crystal; symmetry; case; functional; remark; surface energy σ [J/m^2]
LiYAlSi2(1 0 0) slab; Imm2, #44; 8.1 Å thick film; PET-OMat-S (machine-learned potential); -; 0.94
TaMo3N4(10-10) slab; P-3m1, #164; 4.9 Å thick film; PET-OMAD-S (machine-learned potential); -; 1.37
LaCu2; P6/mmm; (10-11) surface, 13.2 Å film; AM05; doubtful: it includes the strain energy of another functional's geometry; 1.23
L10 AuAg; P4/mmm; (101) surface, 9.6 Å film; GGA-PBE; -; 0.76